1. CsNa5Te3 (space group Cmcm): r²SCAN+rVV10 volume 33.4 Å3/atom
2. V6FePt (space group Pm-3): r2SCAN volume 13.2 Å3/atom
3. Tl4MnSc3Se8 (space group R-3m): r²SCAN+rVV10 volume 25.1 Å3/atom
4. NiCoSe2 (space group P-4m2): r²SCAN+rVV10 volume 18.3 Å3/atom